Computed values

rev-vdW-DF2 predicts that triclinic Nb2O2BrF5 [P-1, #2] has a crystal density of 3.60 g/cm3 and a formation energy ΔEcp relative to the most competing phases of 23 meV/atom.
HSE06 hybrid DFT gives trigonal Tl3Mg2OsO9 [P-3c1, #165] a crystal density of 9.34 g/cm3 and a formation energy ΔEcp relative to the most competing phases of 32 meV/atom.
r²SCAN+rVV10 gives triclinic Au2RuTe3 [P1, #1] a crystal density of 10.74 g/cm3, a formation energy ΔEcp relative to the most competing phases of 49 meV/atom, a cohesive energy of 3.82 eV per atom and a total DOS at the Fermi energy of 0.22 per eV per atom.
r²SCAN+rVV10 gives triclinic Al2MoSe4 [P1, #1] a crystal density of 4.77 g/cm3, a formation energy ΔEcp relative to the most competing phases of 58 meV/atom and a cohesive energy of 4.29 eV per atom.
r2SCAN meta-GGA predicts that zircon-type YAsO4 [I41/amd] has a crystal density of 4.81 g/cm3, a formation energy ΔEcp relative to the most competing phases of -191 meV/atom and a cohesive energy of 5.68 eV per atom. When it is measured, the density is 4.866 g/cm³ (chernovite, single crystal, calculated from X-ray cell).
r2SCAN meta-GGA predicts that BaInAlSi [Pmn21] has a crystal density of 4.68 g/cm3, a formation energy ΔEcp relative to the most competing phases of 52 meV/atom, a cohesive energy of 3.60 eV per atom and a total DOS at the Fermi energy of 0.06 per eV per atom.
r2SCAN meta-GGA gives orthorhombic Cr2P (dichromium phosphide) [Pnnm, #58] a crystal density of 5.62 g/cm3, a formation energy ΔEcp relative to the most competing phases of 77 meV/atom, a cohesive energy of 3.78 eV per atom and a total DOS at the Fermi energy of 0.49 per eV per atom.
r²SCAN+rVV10 gives triclinic AuScTe3 [P-1, #2] a crystal density of 6.93 g/cm3, a formation energy ΔEcp relative to the most competing phases of 110 meV/atom, a cohesive energy of 3.76 eV per atom and a total DOS at the Fermi energy of 0.30 per eV per atom.
r²SCAN+rVV10 predicts that monoclinic Cu2ZnAs2 [P21/c, #14] has a crystal density of 6.64 g/cm3, a formation energy ΔEcp relative to the most competing phases of 146 meV/atom and a cohesive energy of 3.19 eV per atom.
r²SCAN+rVV10 gives trigonal Mg2Ga2S5 [P-3m1, #164] a crystal density of 3.22 g/cm3, a formation energy ΔEcp relative to the most competing phases of 8 meV/atom and a cohesive energy of 4.00 eV per atom.
r²SCAN+rVV10 gives orthorhombic Rb3SmSb2 [Cmce, #64] a crystal density of 3.99 g/cm3 and a formation energy ΔEcp relative to the most competing phases of 80 meV/atom.
r²SCAN+rVV10 predicts that LaCuSiTe4 [Ama2] (no spin) has a crystal density of 5.85 g/cm3 and a cohesive energy of 4.02 eV per atom.
r²SCAN+rVV10 gives monoclinic ZrWS5 [Pc, #7] a crystal density of 5.12 g/cm3, a formation energy ΔEcp relative to the most competing phases of 55 meV/atom and a cohesive energy of 5.41 eV per atom.
r2SCAN meta-GGA predicts that YFeAl2 [Cmcm] has a crystal density of 4.47 g/cm3, a formation energy ΔEcp relative to the most competing phases of 105 meV/atom, a cohesive energy of 4.32 eV per atom and a total DOS at the Fermi energy of 0.55 per eV per atom.
r2SCAN meta-GGA predicts that RaAg2F8 [I-4] has a crystal density of 5.49 g/cm3, a formation energy ΔEcp relative to the most competing phases of -67 meV/atom and a cohesive energy of 3.32 eV per atom.
r²SCAN+rVV10 gives Nb2OS2 [I4/mmm] a crystal density of 4.90 g/cm3, a formation energy ΔEcp relative to the most competing phases of 384 meV/atom, a cohesive energy of 5.90 eV per atom and a total DOS at the Fermi energy of 0.61 per eV per atom.